* CdS (space group P6$_{3}$mc, hexagonal), wurtzite phase, under uniaxial tensile stress in the [10$\bar{1}$0] direction: GGA-PBEsol true tensile stress (at 15% tensile strain) 8.02 GPa, true tensile stress (at 17.5% tensile strain) 9.02 GPa, true tensile stress (at 20% tensile strain) 9.60 GPa, true tensile stress (at 20.6% tensile strain) 9.63 GPa
* Cl-covered monoclinic HfO$_{2}$($\bar{1}$11) with 2.3 terminal (on-top) and 6.9 bridging Cl per nm², recoil ejection of HfCl3 from the surface, collective kick of the HfCl$_{3}$ unit (shared ligands in) along the surface normal, outward, 4 Hf–O and 5 Cl–Hf bonds to the surface, Hf at −2.16 Å relative to the highest atom, 1.31 nm² cell, 0 K: r²SCAN mean length of its Hf-O bonds to the surface (before the kick) 2.05 Å, mean length of its Cl-Hf bonds to the surface (before the kick) 2.75 Å, mean Hf-Cl bond length within the group (before the kick) 2.60 Å, total Bader charge of the group (before the kick) 0.60 e, Bader charge of the kicked Hf (before the kick) 2.54 e, mean Bader charge of the Hf bonded to it (before the kick) 2.57 e
* diamond-structure Si (Fd-3m) in which In replaces 0.781% of the atoms (N_In = 3.9×10²⁰ cm⁻³), periodic dopants in the neutral charge state, lattice vectors of the r2SCAN-relaxed undoped host, spin-orbit effects omitted: LAK on r2SCAN geometries (remark: the same calculation in HSE06 missed its lab check) optical effective mass (undoped host with as many holes in rigid bands) 0.360 m_e, unscreened plasma energy (undoped host with as many holes in rigid bands) 1.22 eV
* amorphous indium gallium zinc oxide with an atomic ratio of In:Ga:Zn = 2:1:3, O atom (bonded to 2 In and 2 Zn; 3.39 Å from the defect) at an O vacancy holding one H (charge -1; as H on metal; the missing O was bonded to 2 In, 1 Ga and 1 Zn; nearest metals In at 2.0 Å, In at 2.2 Å, Zn at 2.5 Å, Ga at 3.0 Å and Zn at 3.1 Å): HSE06 on r2SCAN geometries (remark: such values missed their lab check; a learned potential made the glass; metals trap two of the electrons, and in HSE06 such forms are almost never as stable as charge +1) quadrupole coupling C_Q of ¹⁷O -2.45 MHz